{"compound": "zinc-blende CdTe", "system": "vacancy–vacancy defect pair (V_Te–V_Cd), charge 0, atom: Cd with 4 Te at 2.79 to 2.87 Å, 4.5 Å from the defect", "method": "PBEsol ΔSCF on r²SCAN geometries", "remark": "such values missed their lab check, which had only other elements", "Cd 3d core-level shift relative to the perfect crystal [eV]": -0.22}
{"compound": "amorphous In-Ga-Zn oxide (In:Ga:Zn = 5:1:3)", "system": "O atom (bonded to 4 In at 2.06 to 2.36 Å), defect-free, quenched sample 6", "method": "LAK on r²SCAN geometries", "remark": "such values missed their lab check; a learned potential made the glass", "¹⁷O quadrupolar coupling constant C_Q [MHz]": 1.46}
{"compound": "a Si dangling bond (backed by two Si and one O) with added O near the interface of HfO2 on Si(001)", "system": "0.6 Å into the Si from interface 2, the lower (001) face of Si against HfO2", "method": "HISS", "remark": "one site in one model; shallow levels aren't counted; a lower structure may be missing; the passivant also bonds to other atoms", "equilibrium charge state for any Fermi level position in the Si gap [e]": -1}
{"compound": "hydroxylated (1̄11) face of monoclinic-phase HfO₂ bearing 2.3 terminal and 2.3 bridging OH groups per square nanometer", "system": "intact adsorbed HfCp2Cl2, coverage 0.76 per nm²", "method": "r²SCAN on r²SCAN+rVV10 geometries", "adsorbate-induced vacuum level shift relative to the adsorbate-free surface [eV]": -0.41}
{"compound": "beta-Si₃N₄", "space_group": "P6₃/m, #176", "system": "Ga atom occupying a Si lattice site, neutral, 1 unpaired electron, 1e20 defects/cm³", "method": "r²SCAN + T-matrix and Boltzmann transport", "remark": "this method missed its lab check; leaves out scattering by the defect's spin or reorientation; may not be converged in the phonon mesh; this method makes the pure crystal's conductivity far too high; sensitive to a small gap between the defect's levels", "κL (⊥ c, 300 K) [W/(m K)]": 64.2, "κL ∥ c at room temperature [W/(m K)]": 115}
{"compound": "Bi_5 cluster on a 1T-SnS₂ monolayer", "system": "lowest form found, unreacted with the surface", "method": "rev-vdW-DF2", "remark": "the same calculation in r2SCAN+rVV10 missed its lab check; the intact adatom is only metastable", "−E_form per atom of the adsorbed cluster, relative to isolated adatoms (positive = stable) [eV]": 1.06, "binding energy of one atom to the rest of the adsorbed cluster, relative to an isolated adatom (positive if bound) [eV]": 1.28}
{"compound": "HfZrO4", "space_group": "Pc", "system": "La on Hf's site next to La on Zr's site, polar orthorhombic phase, Hf and Zr in alternate (001) planes, charge -1, spin 1/2, about C1 symmetry, nucleus: La with 8 O at 2.21 to 3.02 Å, part of the defect, 4.71 Å from the atom with the most spin", "method": "HSE06", "remark": "this charge is never the stable one; the defect's images may have set the spin's place; the isotropic part lacks core polarization", "isotropic HFCC for lanthanum-139 [MHz]": 28.8, "lanthanum-139 axial hyperfine parameter b (with A∥ = a + 2b) [MHz]": 15.0}
{"compound": "aqueous [Ce(C₂H₇O₇P₂)(H₂O)₇]³⁺ ion", "system": "tricapped trigonal prismatic, singlet, ligand bound by 2 phosphoryl O, protonated at alcohol O and phosphoryl O ×3; ligand, in any protonation state: 1-hydroxyethane-1,1-diphosphonate", "method": "ωB97M-V/SMD//B3LYP-D4 with no outer waters", "min. WBO(Ce–O_phosphoryl)": 0.57, "highest Ce–phosphoryl O Wiberg bond index to the ligand": 0.82, "lowest Wiberg index between cerium and an aqua ligand": 0.37, "highest Wiberg bond index (WBI) between Ce and a coordinated water molecule": 0.44}
{"compound": "low-density non-crystalline InGaZnO₄ (mass density 5.53 g/cm³)", "system": "O atom (bonded to 2 In and 1 Zn; 3.93 Å from the defect) at an O vacancy with one H 2.2 Å away (charge -1; as H on metal; the missing O was bonded to 2 In and 1 Ga; the metals nearest to the vacant site are In at 1.4 Å, In at 1.9 Å, Ga at 2.9 Å, Zn at 3.0 Å and Ga at 3.1 Å)", "method": "r2SCAN", "remark": "not checked against measurements; a learned potential made the glass; it may ionize in a larger cell; metals trap two of the electrons, and in HSE06 such forms are almost never as stable as charge +1; without the cell's charged background, about 0.2 eV higher per unit of positive charge; with the core hole its sign may differ", "O 1s binding energy shift without final-state effects, relative to the O average in the defect-free film [eV]": -0.35, "initial-state oxygen 1s core-electron binding energy minus that of the same atom without the defect [eV]": -0.09}
{"compound": "diamond cubic Si", "space_group": "Fd3̄m, #227", "system": "S–Pt defect pair (S_Si–Pt_Si), net spin 1 μB at charge -1 and 0 μB at charge -2, in a metastable form at charge -1", "method": "HISS", "remark": "it has rearranged away from the named sites; one charge is never the lowest (negative U); such barriers missed their lab check, and real ones can be far lower", "classical electron-capture energy barrier from the crossing of the configuration-coordinate curves, initial charge -1 [eV]": 0.35}
{"compound": "an O vacancy holding two H in amorphous Ga-Zn oxide (Ga:Zn = 2:1)", "system": "mean over sites", "method": "HISS + transition-state theory with r²SCAN prefactors", "remark": "a learned potential made the glass; not checked against measurements", "base-10 logarithm of the transition-state-theory rate (per second) of the lowest-barrier H hop between metal neighbors, q = 0, 100 °C": 0.7, "base-10 logarithm of the transition-state-theory rate (per second) of the lowest-barrier H hop between metal neighbors, q = 0, 250 °C": 4.2}
{"compound": "Si₃Ge in the P-4m2 structure with 2.08% substitution of Si by Tl (7.5×10²⁰ cm⁻³)", "system": "ordered alloy, periodic array of neutral dopants, site beside 2 Si and 2 Ge, at the undoped r2SCAN lattice, site symmetry mm2, no spin-orbit coupling", "method": "r2SCAN", "remark": "not checked against measurements; another form is close in energy, and other methods may prefer it", "free holes per dopant": 1}
{"compound": "4H-SiC", "space_group": "P6₃mc, #186", "system": "Ti–C defect pair (Ti_Si–C_Si), 4H polytype, charge -1, C1 symmetry, atom: the defect's C, with 4 C as neighbours", "method": "r2SCAN", "Einstein frequency along the stiffest axis (all other atoms fixed) [1/cm]": 740, "ν̃_E (intermediate-stiffness axis, all other atoms fixed) [1/cm]": 680, "Einstein wavenumber along the softest principal axis (all other atoms fixed) [1/cm]": 669}
{"compound": "H-saturated Ge(100)-2×1 (two H per dimer, one on each Ge)", "system": "band of the antisymmetric Hf-N stretch of N bonded to two C and Hf (mixed with the N-C stretch of CH2 bonded to C and N; one mode per cell) at the reacting site after the step Ge-H* + Hf(NEtMe)4 → Ge-Hf(NEtMe)3* + HNEtMe, 1.3 nm² cell", "method": "rev-vdW-DF2", "remark": "the product may have lower forms", "mean internuclear distance r of the bonds taking part in the stretch [angstrom]": 2.015}
{"compound": "amorphous SiO₂ surface with a free OH density of 1.4 nm⁻²", "system": "one impact of a neutral 50 eV Ar atom, incident at 55° from the normal, on a line that passes 1.36 Å from O 3.6 Å below the top and 1.60 Å from O 4.2 Å below the top, slab at 0 K", "method": "PBEsol on r²SCAN geometries", "remark": "not checked against measurements; a longer run might end differently; one trajectory, not a mean; a learned potential made the glass", "residual energy change of the relaxed slab with the Ar and everything it emitted, at rest, versus the pristine slab and the isolated projectile [eV]": 4.97}
{"compound": "gaseous AsCl2(SH)", "system": "name: dichloro(sulfanyl)arsine", "method": "binary-encounter-Bethe (BEB) theory on Hartree-Fock orbitals with an ωB97M-V threshold", "remark": "this method missed its lab check", "maximum total electron-impact ionization cross section [Å²]": 13.4}